Simulation summary

1. F-bearing amorphous Al2O3, rearranged, recoil ejection of F from the surface, F knocked outward at 0° to the surface normal, no atom higher, 1 F-Al bond to the substrate, 1.11 nm² supercell at 0 K: DFT (r2SCAN) (remark: a learned potential made the glass; on a coarse k-mesh that may miss the band edges) calculated pre-kick E_gap of the slab 4.74 eV
2. unterminated amorphous InGaZnO4, recoil ejection of O from the surface, θ = 0° kick along the outward normal to O, anchored by 1 O-Zn and 2 O-Ga bonds, 0.90 Å below the highest atom, 1.16 nm² cell, 0 K: DFT (r2SCAN) (remark: a learned potential made the glass; on a coarse k-mesh that may miss the band edges) calculated pre-kick E_gap of the slab 2.02 eV
3. rearranged form of bare monoclinic HfO2(001), then modified (added HCl: 0.9 per nm²), recoil ejection of H from the surface, kick along the outward normal to the H atom, which has 1 H-O bond to the surface and is outermost, 1.06 nm² cell at 0 K: DFT (r2SCAN) (remark: on a coarse k-mesh that may miss the band edges) calculated pre-kick E_gap of the slab 4.29 eV